{"compound": "η-Ti₄Ni₂O", "method": "DFT-PBEsol", "formation energy [eV atom⁻¹]": -1.1}